First-principles data

α-quartz SiO2(0001) with 9.7 geminal silanols per nm², band of the Si-O stretch of OH bonded to Si (mixed with the motion of the slab's own bonds; the lower in wavenumber of 2 such; one mode per cell), 1.4 nm² cell / rev-vdW-DF2 (remark: such values missed their lab check in r2SCAN+rVV10; less sure, as it couples to atoms that were held) / harmonic wavenumber 873 1/cm
diamond cubic Si in Fd-3m, O on Si's site, charge +1, C2v symmetry, local vibrational mode: the highest of 2, an asymmetric Si-O-Si stretch / RPBE at r2SCAN's lattice / harmonic vibrational frequency (64-site supercell, single k-point) 713 1/cm
β-Si3N4(0001) with 6.0 NH2/nm² and 6.0 NH/nm², gain peak (mostly the Si-H stretch of SiH3 bonded to N; the lower in wavenumber of 2 such) in the infrared difference spectrum (after less before, reacting groups only, field normal to the surface, 20 cm-1 line width) of the step N-H* + SiH3(NiPr2) → N-SiH3* + HNiPr2, 1.5 nm² cell / r2SCAN+rVV10 (remark: such values missed their lab check in r2SCAN+rVV10; the product may have lower forms) / harmonic wavenumber 2179 1/cm